DFT results

β-AgBiSe2 | r2SCAN+rVV10 | ΔEf: -0.33 eV/atom [experiment: AgBiSe2 (P-3m1): formation enthalpy -94.1 kJ/mol, or -0.244 eV/atom (298 K, EMF)]